Computed values

orthorhombic nickel monosilicide (111) on cubic titanium carbide (100) | r2SCAN+rVV10 | ideal work of separation 2.86 J m-2 | shortest nearest-neighbor distance across the interface 1.87 Å | work function of NiSi minus that of TiC -0.118 eV